Calculated properties

Formula	Space group	System	Theory	Result
rock salt barium monoselenide	Fm-3m	-0.75% isotropic strain within the (001) plane	PBE+D3(BJ)	energy relative to the unstrained cell 1.309 meV/atom; mean in-plane stress, positive in tension -0.799 GPa
monoclinic GaAlO3	-	-2% isotropic strain within the (001) plane	PET-OMat-S (machine-learned potential)	energy relative to the unstrained cell 9.598 meV/atom; mean in-plane stress, positive in tension -7.550 GPa
rutile-type tungsten(IV) oxide	-	-0.8% isotropic strain within the (001) plane	PET-MAD-S 1.6 (machine-learned potential)	energy relative to the unstrained cell 2.974 meV/atom; mean in-plane stress, positive in tension -5.458 GPa
Hf4Se3S5	-	sheet, +2.4% biaxial strain in its plane	SevenNet-0 (machine-learned potential)	energy relative to the unstrained cell 10.47 meV/atom; mean in-plane stress, positive in tension 1.718 N/m
antifluorite dilithium telluride	-	-3% uniaxial strain parallel to [001]	revPBE+D3	energy relative to the unstrained cell 2.410 meV/atom; uniaxial stress, positive in tension -1.093 GPa
GeSi3	P-6m2	-0.75% biaxial strain in the (11-20) plane	Tersoff (force field)	energy relative to the unstrained cell 1.385 meV/atom; mean in-plane stress, positive in tension -1.447 GPa
tin(II) sulfide	-	2D sheet, -1.5% in-plane biaxial strain	PET-OMat-S (machine-learned potential)	energy relative to the unstrained cell 2.973 meV/atom; mean in-plane stress, positive in tension -0.757 N/m
SnGeTe2	P4/mmm	+1% biaxial strain in the (001) plane	DFT (r2SCAN)	energy relative to the unstrained cell 2.349 meV/atom; mean in-plane stress, positive in tension 1.343 GPa
gallium monosulfide	-	2D sheet, uniaxially strained in-plane by +1.5%, normal to a shortest lattice vector	DFT (PBEsol)	energy relative to the unstrained cell 1.374 meV/atom; uniaxial stress, positive in tension 1.224 N/m
MoS2	-	sheet, -1% biaxial strain in its plane	PET-OMat-S (machine-learned potential)	energy relative to the unstrained cell 2.139 meV/atom; mean in-plane stress, positive in tension -1.136 N/m
TlGaSSe	P-6m2	+2% [1-100] uniaxial strain, lateral dimensions fixed	PET-OMAD-S+D3(BJ) (machine-learned potential)	energy relative to the unstrained cell 2.443 meV/atom; uniaxial stress, positive in tension 1.548 GPa
In3AsSb2	I-4m2	+2.25% biaxial strain in the (001) plane	PET-MAD-S 1.6 (machine-learned potential)	energy relative to the unstrained cell 6.256 meV/atom; mean in-plane stress, positive in tension 1.356 GPa
CoCuAl	F-43m	+1.5% biaxial strain in the (111) plane	MACE-MPA-0 (machine-learned potential)	energy relative to the unstrained cell 1.281 meV/atom; mean in-plane stress, positive in tension 1.038 GPa
CdZn3S2Te2	Cmm2	+1.5% uniaxial strain parallel to [001]	Stillinger-Weber (force field)	energy relative to the unstrained cell 1.034 meV/atom; uniaxial stress, positive in tension 0.873 GPa
Mg2SSe	P-4m2	+3.6% biaxial strain in the (001) plane	DFT-LDA	energy relative to the unstrained cell 7.128 meV/atom; mean in-plane stress, positive in tension 1.298 GPa
In3P2Sb	P3m1	+2% equibiaxial strain in (0001), other strain components zero	DFT (PBEsol)	energy relative to the unstrained cell 7.938 meV/atom; mean in-plane stress, positive in tension 2.468 GPa
InGaSSe	-	2D sheet, +1.5% in-plane biaxial strain	DFT-LDA	energy relative to the unstrained cell 3.221 meV/atom; mean in-plane stress, positive in tension 1.273 N/m
SnSSe	P63mc	+1.6% equibiaxial strain in (0001), other strain components zero	DFT-LDA	energy relative to the unstrained cell 5.718 meV/atom; mean in-plane stress, positive in tension 2.398 GPa
GeSnSe4	-	2D sheet, +0.8% in-plane biaxial strain	PET-OMAD-S (machine-learned potential)	energy relative to the unstrained cell 1.367 meV/atom; mean in-plane stress, positive in tension 0.681 N/m
Mg3ZnO4	C2/m	-2.4% isotropic strain within the (001) plane	DFT (PBEsol)	energy relative to the unstrained cell 12.71 meV/atom; mean in-plane stress, positive in tension -9.162 GPa
titania	Fd-3m	+1.5% isotropic strain within the (001) plane	DFT (PBE)	energy relative to the unstrained cell 2.086 meV/atom; mean in-plane stress, positive in tension 0.904 GPa
SrAg4PbO4	C2	-1.5% isotropic strain within the (010) plane	DFT (PBE)	energy relative to the unstrained cell 1.865 meV/atom; mean in-plane stress, positive in tension -1.032 GPa
Cd4MnS5	R3m	-3% equibiaxial strain in (0001), other strain components zero	PET-OMat-S (machine-learned potential)	energy relative to the unstrained cell 18.77 meV/atom; mean in-plane stress, positive in tension -4.210 GPa
Cu6SbAsSe8	Amm2	+0.75% biaxial strain in the (001) plane	PET-OMat-S (machine-learned potential)	energy relative to the unstrained cell 0.442 meV/atom; mean in-plane stress, positive in tension 0.436 GPa